amorphous InGaZnO4 containing one interstitial O2 molecule, charge 0, as a triplet O2 molecule, with O bonded to In at 2.63 Å, and O bonded to no metal / r²SCAN (remark: a learned potential made the glass) / d(O–O) 1.206 Å / ω_max of the defect (harmonic, host fixed) 1571 cm-1 / average Bader charge of those O atoms -0.04 e
interstitial O2 in amorphous In-Ga-O (In:Ga = 2:1), charge -1, as a superoxide ion, with O bonded to In at 2.33 Å, and O bonded to Ga at 2.09 Å, In at 2.27 Å / r²SCAN (remark: a learned potential made the glass) / d(O–O) 1.313 Å / ω_max of the defect (harmonic, host fixed) 1205 cm-1 / average Bader charge of those O atoms -0.40 e